cubic Cs2PbCl6 (cesium lead chloride) (#225) | r2SCAN+rVV10 | bulk modulus K: 16 GPa
tetragonal Ti-Pd-Au compound TiPd4Au4 (#139) | r²SCAN | bulk modulus K: 170 GPa
monoclinic Y4PtTe2S (#10) | r2SCAN+rVV10 | bulk modulus K: 70 GPa
orthorhombic Y-Co-Rh-Ga compound Y2CoRhGa (#44) | r²SCAN | bulk modulus K: 102 GPa